1. trigonal Ta2Pt2Se5Te3 (P3m1, trigonal): rVV10 lowest optical phonon at the zone centre (negative if imaginary) 16.07 cm⁻¹